{"compound": "La6Ge3Se14", "space_group": "No. 143", "method": "r2SCAN+rVV10", "theoretical band gap [eV]": 1.31}
{"compound": "CuTlNaCl6", "space_group": "No. 5", "method": "r2SCAN+U+rVV10", "theoretical band gap [eV]": 1.60}
{"compound": "Rh2PdPt", "space_group": "P4mm", "method": "hybrid DFT (HSE06)", "theoretical band gap [eV]": 0.00}
{"compound": "C22H24La2O16", "space_group": "P-1", "method": "hybrid DFT (HSE06)", "theoretical band gap [eV]": 4.63}